Simulation summary

## hydroxylated monoclinic HfO2(001), with 7.6 bridging OH per nm², O atom (in C2H3O2; bonded to C, and to Hf of the surface) of reacted acetic acid (split into C2H3O2 (on Hf) and H (on O)), coverage 0.95 per nm²
r2SCAN on r2SCAN+rVV10 geometries results
remark: other products may be lower
atoms-in-molecules (AIM) charge on O in the ground state: -1.27 e
Bader charge on O in the core-hole state, including the charge of the hole: -0.74 e
Bader electrons gained by the adsorbate upon core-hole creation (overestimates the charge transfer): 0.18

## corundum (Al2O3), chlorine-germanium pair (Cl_{O}–Ge_{Al}), net charge 0 e
r²SCAN results
mean QTAIM charge q(O) of 2 atoms 3.4 Å from the centre of the defect: -1.67 e
mean QTAIM charge q(O) of 2 atoms 3.7 Å from the centre of the defect: -1.68 e
Bader charge on a single O atom at 4.0 Å from the defect centre: -1.68 e
Bader charge on a single O atom at 4.3 Å from the defect centre: -1.67 e
Bader charge on a single O atom at 4.8 Å from the defect centre: -1.68 e
Bader charge on a single O atom at 5.0 Å from the defect centre: -1.67 e

## amorphous SiO2 with 4.1 OH per nm², surface O atom (bonded to H and Si, and to Ta of the adsorbate; donating an H bond to O; 0.1 Å below the adsorbate-free surface's top heavy atom) beside intact adsorbed TaF5, coverage 0.69 per nm²
r2SCAN on r2SCAN+rVV10 geometries results
remark: one small patch, and a learned potential made the glass; the surface is metastable, as it has a lower form
atoms-in-molecules (AIM) charge on O in the ground state: -1.49 e
Bader charge on O in the core-hole state, including the charge of the hole: -0.87 e

## monoclinic ZrO2, gallium-vacancy pair (Ga_{Zr}–V_{O}), q = +1, 3-fold coordinated O site, host O–Zr bond lengths 2.05–2.16 Å
r²SCAN results
Bader charge on a single O atom at 3.0 Å from the defect centre: -1.33 e
mean QTAIM charge q(O) of 2 atoms 3.1 Å from the centre of the defect: -1.33 e
Bader charge on a single O atom at 3.2 Å from the defect centre: -1.37 e
mean QTAIM charge q(O) of 2 atoms 3.6 Å from the centre of the defect: -1.33 e
Bader charge on a single Zr atom at 3.7 Å from the defect centre: 2.67 e
Bader charge on a single O atom at 3.8 Å from the defect centre: -1.37 e

## monoclinic InGaZnO4 in P2/m, native gallium interstitial, Ga and Zn ordered in rows, charge +3, atom: O with 1 Zn at 1.91 Å, 1 Ga at 2.00 Å and 2 In at 2.20 to 2.26 Å, 1.9 Å from the defect
r²SCAN results
remark: metastable, as the same atoms form a lower defect
QTAIM atomic charge of O in the ground state: -1.28 e
Δq_Bader(O) relative to the pristine bulk: 0.00 e

## ZnO(0001) (wurtzite, hydroxylated, 5.6 bridging OH/nm²), surface O atom (bonded to 4 Zn; 2.1 Å below the surface's top heavy atom; one of 6 alike)
r2SCAN on r2SCAN+rVV10 geometries results
remark: the slab has an unscreened polarization field
atoms-in-molecules (AIM) charge on O in the ground state: -1.27 e
Bader charge on O in the core-hole state, including the charge of the hole: -0.80 e